Calculated properties

[r²SCAN] WO3 [P-421m], In substituting for W, 1 in 8: total magnetic moment per cell = 3 μB, maximum local spin moment = 0.803 μB
[r²SCAN] SrPdF₆ [R3̄], neutral fluorine monovacancy (VF), supercell of 32 atoms: total magnetic moment per cell = 1 μB, maximum local spin moment = 0.615 μB
[r²SCAN] CrPtPd₆ [P4/mmm], neutral palladium monovacancy (VPd) (site 1 of 2), supercell of 32 atoms (remark: doubtful): total magnetic moment per cell = 8.839 μB
[r²SCAN+rVV10] Cs₂Li₃At₅ [C2/m], lead atom occupying a lithium lattice site (PbLi) (6-fold site), 1 out of 9: total magnetic moment per cell = 0.999 μB, maximum local spin moment = 0.508 μB
[DFT-LDA] LiHTe [Pmc2₁], phosphorus atom occupying a tellurium lattice site (PTe) (site 2 of 2), x_P = 25% (remark: doubtful): total magnetic moment per cell = 0.491 μB, maximum local spin moment = 0.140 μB
[DFT-LDA] W₂Mo₂S₃Te₅ [P3m1], niobium atom occupying a tungsten lattice site (NbW) (next to 6 Te), x_Nb = 25% (remark: doubtful): total magnetic moment per cell = 0.438 μB, maximum local spin moment = 0.164 μB
[GGA-PBEsol] B₆P₂AsSb₃ [P3m1], neutral antimony monovacancy (VSb) (site 2 of 3), supercell of 48 atoms (remark: doubtful: the moment doesn't fit the electron count, so bands are partly filled on this k-mesh): total magnetic moment per cell = 0.677 μB, maximum local spin moment = 0.169 μB
[r²SCAN] Na₂HgSnSe₄ [I4̄], silver atom occupying a mercury lattice site (AgHg), 1 out of 4: total magnetic moment per cell = 1 μB, maximum local spin moment = 0.202 μB
[TM] sinoite (Si₂N₂O), antimony atom occupying an oxygen lattice site (SbO), x_Sb = 25%: total magnetic moment per cell = 1 μB, maximum local spin moment = 0.343 μB
[rVV10] Sr2TeI2 [P-3m1], Sb substituting for Te, 1 in 7: total magnetic moment per cell = 1 μB, maximum local spin moment = 0.467 μB
[TASK] CuBC₄N₄ [P4̄3m], mercury atom occupying a copper lattice site (HgCu), 1 out of 4: total magnetic moment per cell = 0.996 μB, maximum local spin moment = 0.515 μB
[Hartree-Fock] BaSrAg₂Te₂F₂ [P4mm], bismuth atom occupying a tellurium lattice site (BiTe) (site 2 of 2), 1 out of 8 (remark: doubtful): total magnetic moment per cell = 1 μB
[MVS] AgAlS2 [P3m1], Co substituting for Ag, 25% Co: total magnetic moment per cell = 1.998 μB, maximum local spin moment = 1.956 μB
[r²SCAN] CaCuPtO4 [Imma], neutral Pt vacancy, 28-atom cell (remark: doubtful: the moment doesn't fit the electron count, so bands are partly filled on this k-mesh): total magnetic moment per cell = 1.333 μB, maximum local spin moment = 0.195 μB
[GGA-PBEsol] 8H-ZnS, bismuth atom occupying a sulfur lattice site (BiS) (site 1 of 4), 1 out of 32 (remark: doubtful: the moment doesn't fit the electron count, so bands are partly filled on this k-mesh): total magnetic moment per cell = 0.556 μB, maximum local spin moment = 0.127 μB
[rVV10] AgNCO [P21/m], Pt substituting for Ag, 1 in 8: total magnetic moment per cell = 1 μB, maximum local spin moment = 0.321 μB
[r²SCAN+D3(BJ)] CdInAlSe₄ [I4̄], chlorine atom occupying a selenium lattice site (ClSe), 1 out of 20 (remark: doubtful: the moment doesn't fit the electron count, so bands are partly filled on this k-mesh): total magnetic moment per cell = 0.750 μB, maximum local spin moment = 0.204 μB
[BEEF-vdW] Cs₃ZnH₅ [I4/mcm], gold atom occupying a zinc lattice site (AuZn), 1 out of 4: total magnetic moment per cell = 1.001 μB, maximum local spin moment = 0.284 μB
[optPBE-vdW] Ca₂AgZn₂P₃ [P6₃/mmc], neutral silver monovacancy (VAg), supercell of 48 atoms (remark: doubtful): total magnetic moment per cell = 0.244 μB, maximum local spin moment = 0.025 μB
[r²SCAN+rVV10] Na₂GeS₃ [P2₁/c], gallium atom occupying a germanium lattice site (GaGe), x_Ga = 25%: total magnetic moment per cell = 0.943 μB, maximum local spin moment = 0.308 μB
[GGA-PBEsol] USbTe [P4/nmm], neutral U vacancy, 24-atom cell (remark: doubtful): total magnetic moment per cell = 15.11 μB
[B1WC] Al₂B₂P₃Sb [R3m], neutral phosphorus monovacancy (VP) (site 3 of 3), supercell of 32 atoms: total magnetic moment per cell = 1 μB, maximum local spin moment = 0.310 μB
[r²SCAN+D3(BJ)] BaCaO₂ [Pnma], rubidium atom occupying a barium lattice site (RbBa), 1 out of 8 (remark: doubtful: the moment doesn't fit the electron count, so bands are partly filled on this k-mesh): total magnetic moment per cell = 0.816 μB, maximum local spin moment = 0.195 μB
[HSEsol] Zr₂TiMnS₆ [R3], cobalt atom occupying a manganese lattice site (CoMn), 1 out of 4 (remark: doubtful): total magnetic moment per cell = 10 μB, maximum local spin moment = 4.297 μB
[MS-PBEl] Mg2PbMnO6 [R3], In substituting for Mg (site 1 of 2), 1 in 8 (remark: doubtful: the moment doesn't fit the electron count, so bands are partly filled on this k-mesh): total magnetic moment per cell = 11.19 μB, maximum local spin moment = 2.713 μB
[PBEsol+U] La2BiFeO6 [R3], neutral Cu interstitial, 30-atom cell: total magnetic moment per cell = 14 μB, maximum local spin moment = 4.332 μB
[r²SCAN] Ba₃Ti₂MnO₉ [P3̄m1], neutral lithium interstitial (Liᵢ), supercell of 45 atoms: total magnetic moment per cell = 10 μB, maximum local spin moment = 3.350 μB
[GGA-PBEsol] Rb₂MnF₅ [P4/mmm], lead atom occupying a manganese lattice site (PbMn), 1 out of 4: total magnetic moment per cell = 3 μB, maximum local spin moment = 3.281 μB
[GGA-PBEsol] La₃CrAlS₇ [P6₃], chlorine atom occupying a sulfur lattice site (ClS) (site 1 of 3), 1 out of 14 (remark: doubtful: the moment doesn't fit the electron count, so bands are partly filled on this k-mesh): total magnetic moment per cell = 7.5 μB, maximum local spin moment = 2.961 μB
[r²SCAN] InAl₂As₃ [P3m1], germanium atom occupying an arsenic lattice site (GeAs) (site 2 of 6), 1 out of 24 (remark: doubtful: the moment doesn't fit the electron count, so bands are partly filled on this k-mesh): total magnetic moment per cell = 0.559 μB, maximum local spin moment = 0.054 μB
[DFT-LDA] SiO2 [P1], H substituting for O (site 3 of 8), 1 in 32: total magnetic moment per cell = 1 μB, maximum local spin moment = 0.286 μB
[r²SCAN] InGa3Se4, neutral Ga vacancy (site 1 of 3) in a sheet, 32-atom cell (remark: doubtful): total magnetic moment per cell = 0.488 μB, maximum local spin moment = 0.020 μB